Compound & Space group & Method & Result \\
\hline
K$_{2}$ZnS$_{2}$O$_{8}$ & P2$_{1}$/c, No. 14 & r²SCAN with spin–orbit coupling & valence spin splitting 0.00 meV; valence spin splitting coefficient α 0.00 eV Å; conduction spin splitting 0.00 meV; conduction spin splitting coefficient α 0.00 eV Å \\
KCaBiF6 & P-6 & r²SCAN with spin–orbit coupling & valence spin splitting 0.00 meV; conduction spin splitting 180 meV \\
C$_{14}$H$_{16}$CdN$_{2}$O$_{6}$ & P2$_{1}$/c, No. 14 & r²SCAN with spin–orbit coupling & valence spin splitting 0.00 meV; valence spin splitting coefficient α 0.00 eV Å; conduction spin splitting 0.00 meV; conduction spin splitting coefficient α 0.00 eV Å \\
ordered Mg$_{0.5}$Hg$_{0.5}$S & P3m1, No. 156 & r²SCAN with spin–orbit coupling & valence spin splitting 8 meV; valence spin splitting coefficient α 0.10 eV Å; conduction spin splitting 0.00 meV; conduction spin splitting coefficient α 0.07 eV Å \\
Bi$_{2}$Cs$_{3}$P$_{3}$S$_{12}$ & P2$_{1}$/c, No. 14 & r²SCAN with spin–orbit coupling & valence spin splitting 0.00 meV; valence spin splitting coefficient α 0.00 eV Å; conduction spin splitting 0.00 meV; conduction spin splitting coefficient α 0.00 eV Å \\
Ti$_{2}$ON$_{2}$ & P1, No. 1 & r²SCAN with spin–orbit coupling & valence spin splitting 0.00 meV; conduction spin splitting 0.00 meV \\
Ca2GeSe3 & Immm & r²SCAN with spin–orbit coupling & valence spin splitting 0.00 meV; valence spin splitting coefficient α 0.00 eV Å; conduction spin splitting 0.00 meV; conduction spin splitting coefficient α 0.00 eV Å \\
ReO$_{3}$F & P2/c, No. 13 & r²SCAN with spin–orbit coupling & valence spin splitting 0.00 meV; valence spin splitting coefficient α 0.00 eV Å; conduction spin splitting 0.00 meV; conduction spin splitting coefficient α 0.00 eV Å \\
Sr3Pb3SnS8 & R-3m & r²SCAN with spin–orbit coupling & valence spin splitting 0.00 meV; valence spin splitting coefficient α 0.00 eV Å; conduction spin splitting 0.00 meV; conduction spin splitting coefficient α 0.00 eV Å \\
ScAuCaS$_{3}$ & Cmcm, No. 63 & r²SCAN with spin–orbit coupling & valence spin splitting 0.00 meV; valence spin splitting coefficient α 0.00 eV Å; conduction spin splitting 0.00 meV; conduction spin splitting coefficient α 0.00 eV Å \\
Rb5CuCl6 & C2/m & r²SCAN with spin–orbit coupling & valence spin splitting 0.00 meV; valence spin splitting coefficient α 0.00 eV Å; conduction spin splitting 0.00 meV; conduction spin splitting coefficient α 0.00 eV Å \\
Sr3Rh2O6 & R-3c & r²SCAN with spin–orbit coupling & valence spin splitting 0.00 meV; valence spin splitting coefficient α 0.00 eV Å; conduction spin splitting 0.00 meV; conduction spin splitting coefficient α 0.00 eV Å \\
ThSrLi$_{2}$Se$_{4}$ & P2/m, No. 10 & r²SCAN with spin–orbit coupling & valence spin splitting 0.00 meV; valence spin splitting coefficient α 0.00 eV Å; conduction spin splitting 0.00 meV; conduction spin splitting coefficient α 0.00 eV Å \\
K$_{3}$OBr & P4/mbm, No. 127 & r²SCAN with spin–orbit coupling & valence spin splitting 0.00 meV; valence spin splitting coefficient α 0.00 eV Å; conduction spin splitting 0.00 meV; conduction spin splitting coefficient α 0.00 eV Å \\
PbRb$_{3}$Ge$_{2}$Cl$_{9}$ & P$\bar{3}$m1, No. 164 & r²SCAN with spin–orbit coupling & valence spin splitting 0.00 meV; valence spin splitting coefficient α 0.00 eV Å; conduction split off energy 0.82 eV; conduction spin splitting 0.00 meV; conduction spin splitting coefficient α 0.00 eV Å \\
NaLa2GaS5 & Cmc21 & r²SCAN with spin–orbit coupling & valence spin splitting 0.00 meV; conduction spin splitting 0.00 meV \\
LuAgS2 & I41/amd & r²SCAN with spin–orbit coupling & valence spin splitting 0.00 meV; valence spin splitting coefficient α 0.00 eV Å; conduction spin splitting 0.00 meV; conduction spin splitting coefficient α 0.00 eV Å \\
Y$_{5}$O$_{4}$F$_{7}$ & C2, No. 5 & r²SCAN with spin–orbit coupling & valence spin splitting 0.00 meV; conduction spin splitting 0.00 meV \\
La$_{4}$N$_{2}$S$_{3}$ & C2/m, No. 12 & r²SCAN with spin–orbit coupling & valence spin splitting 0.00 meV; valence spin splitting coefficient α 0.00 eV Å; conduction spin splitting 0.00 meV; conduction spin splitting coefficient α 0.00 eV Å \\
NaKSiF$_{6}$ & Pnma, No. 62 & r²SCAN with spin–orbit coupling & valence spin splitting 0.00 meV; valence spin splitting coefficient α 0.00 eV Å; conduction spin splitting 0.00 meV; conduction spin splitting coefficient α 0.00 eV Å \\
Cd$_{2}$RbCs$_{3}$Ge$_{2}$ & Pm, No. 6 & r²SCAN with spin–orbit coupling & valence spin splitting 0.00 meV; valence spin splitting coefficient α 0.07 eV Å; conduction spin splitting 0.00 meV; conduction spin splitting coefficient α 0.06 eV Å \\
Ca$_{2}$GeO$_{4}$ & P2$_{1}$/c, No. 14 & r²SCAN with spin–orbit coupling & valence spin splitting 0.00 meV; valence spin splitting coefficient α 0.00 eV Å; conduction spin splitting 0.00 meV; conduction spin splitting coefficient α 0.00 eV Å \\
(NH$_{3}$OH)$_{2}$SiF$_{6}$·2H$_{2}$O & C2/c, No. 15 & r²SCAN with spin–orbit coupling & valence spin splitting 0.00 meV; valence spin splitting coefficient α 0.00 eV Å; conduction spin splitting 0.00 meV; conduction spin splitting coefficient α 0.00 eV Å \\
RbGe2Br5 & Cmcm & r²SCAN with spin–orbit coupling & valence spin splitting 0.00 meV; valence spin splitting coefficient α 0.00 eV Å; conduction spin splitting 0.00 meV; conduction spin splitting coefficient α 0.00 eV Å \\